First-principles data

- CdHgS₃SeZn₂ (space group Amm2, No. 38): hybrid DFT (HSE06) frequency of the highest optical mode at Γ in the computed cell 302.1 cm-1, Cd₃HgS₃Se–Zn₃HgS₃Se mixing energy (Amm2 endmembers as reference) 10.01 meV/atom
- Co₃O₄Sr (space group P4/mmm, No. 123): DFT (r2SCAN) (remark: doubtful) elastic stiffness c44 20.21 GPa, frequency of the highest optical mode at Γ in the computed cell 584.9 cm-1, Poisson's ratio (Voigt–Reuss–Hill average) 0.302, speed of sound (longitudinal, polycrystalline) 5.372 km s⁻¹, speed of sound (shear waves, polycrystal) 2.862 km s⁻¹, θD from the mean sound velocity 399.9 K
- CoIrSi₄ (space group R3̄m, No. 166): PET-OMat-S (machine-learned potential) mean atomic volume 14.3 A^3/atom
- Ge₃RuSiW (space group Amm2, No. 38): DFT-PBEsol (remark: without LO-TO splitting) highest optical phonon frequency at Γ 331 cm-1
- cesium magnesium bromide (CsMgBr₃) (space group P6₃/mmc, No. 194): DFT (r2SCAN) lowest optical phonon frequency at Γ (imaginary shown as negative) 33.21 cm-1
- Ba₂O₆TiZr (space group Fm3̄m, No. 225), uniaxially strained by +0.75% along [111]: MACE-MPA-0 (machine-learned potential) mean atomic volume 14.3 A^3/atom
- Al₂BaSi₂ (space group P3̄m1, No. 164): DFT (r2SCAN) mean density of states in a window of roughly ±0.2 eV centred on EF 0.119 states/eV per atom
- IrSrTa (space group P4/nmm, No. 129): DFT-PBEsol bulk resistivity at room temperature 17.7 uOhm cm
- As₂Ga₂InP (space group I4̄m2, No. 119): DFT-PBEsol speed of sound (shear waves, polycrystal) 2.717 km s⁻¹, θD from the mean sound velocity 314.2 K
- Al₃AsGaN₃ (space group P3m1, No. 156): DFT (r2SCAN) formation energy from the elements -0.80 eV per atom
- Ag₂MgSiTe₄ (space group I4̄2m, No. 121), biaxial ε∥ = -1%, (100) plane: SCAN calculated bandgap energy 0.86 eV
- CGaLu₃ (space group Pm3̄m, No. 221): hybrid DFT (HSE06) lowest optical phonon frequency at Γ (imaginary shown as negative) 81.95 cm-1